Simulation summary

formula; space group; case; functional; remark; result
iridium(IV) oxide; #136; rutile-type structure, shear on (001) along [010], other stresses relaxed; RPBE; -; "true shear stress (at 1.4% shear strain) 1.52 GPa; true shear stress (at 3.5% shear strain) 3.81 GPa; true shear stress (at 7% shear strain) 7.62 GPa; true shear stress (at 10.5% shear strain) 11.4 GPa; true shear stress (at 14% shear strain) 15.3 GPa; true shear stress (at 17.5% shear strain) 19.0 GPa"
metallic silver; #225; sheared along [1-10] on (111), cell otherwise free to relax; GGA-PBEsol; -; true shear stress (at 17.5% shear strain) 1.58 GPa
NaCl; Fm-3m; in shear on (111) along [11-2], other stresses relaxed; r²SCAN; past the first instability in r2SCAN; true shear stress (at 49% shear strain) 5.01 GPa
copper; #225; sheared along [1-10] on (111), cell otherwise free to relax; GGA-PBEsol; -; true shear stress (at 17.5% shear strain) 2.49 GPa
GaN; F-43m; in shear on (111) along [11-2], other stresses relaxed; GGA-PBEsol; -; "true shear stress (at 42% shear strain) 15.8 GPa; true shear stress (at 45.5% shear strain) 16.1 GPa; true shear stress (at 49% shear strain) 16.0 GPa; true shear stress (at 52.5% shear strain) 14.6 GPa"
gallium monophosphide; #216; sheared along [1-10] on (111), cell otherwise free to relax; r²SCAN; -; "true shear stress (at 21% shear strain) 8.21 GPa; true shear stress (at 24.5% shear strain) 8.97 GPa; true shear stress (at 28% shear strain) 9.39 GPa; true shear stress (at 31.5% shear strain) 9.54 GPa; true shear stress (at 35% shear strain) 9.42 GPa; true shear stress (at 38.5% shear strain) 9.16 GPa"
aluminium nitride; #216; sheared along [11-2] on (111), cell otherwise free to relax; GGA-PBEsol; -; "true shear stress (at 21% shear strain) 8.80 GPa; true shear stress (at 24.5% shear strain) 9.38 GPa; true shear stress (at 28% shear strain) 9.89 GPa; true shear stress (at 31.5% shear strain) 10.3 GPa; true shear stress (at 35% shear strain) 10.5 GPa; true shear stress (at 36.8% shear strain) 10.4 GPa"
Ga2O3; R-3c; corundum-type structure, in shear on (0001) along [1-100], other stresses relaxed; r²SCAN; -; "true shear stress (at 15.8% shear strain) 9.42 GPa; true shear stress (at 17.5% shear strain) 9.65 GPa; true shear stress (at 21% shear strain) 9.74 GPa; true shear stress (at 24.5% shear strain) 9.62 GPa; true shear stress (at 28% shear strain) 9.31 GPa"
Si2N2O; Cmc21; sinoite structure, axes c < b < a, in shear on (001) along [010], other stresses relaxed; r²SCAN; -; "true shear stress (at 1.4% shear strain) 2.04 GPa; true shear stress (at 3.5% shear strain) 5.07 GPa; true shear stress (at 7% shear strain) 9.94 GPa; true shear stress (at 10.5% shear strain) 14.5 GPa; true shear stress (at 14% shear strain) 18.5 GPa; true shear stress (at 17.5% shear strain) 21.9 GPa"
In; I4/mmm; body-centred tetragonal structure, in shear on (011) along [1-11], other stresses relaxed; GGA-PBEsol; "in r2SCAN the structure is unstable, or nearly so, even before it's strained; so low a stress is rough, and there may be a later peak"; "true shear stress (at 1.4% shear strain) 0.07 GPa; true shear stress (at 3.5% shear strain) 0.19 GPa; true shear stress (at 7% shear strain) 0.40 GPa; true shear stress (at 10.5% shear strain) 0.54 GPa; true shear stress (at 14% shear strain) 0.62 GPa; true shear stress (at 17.5% shear strain) 0.62 GPa"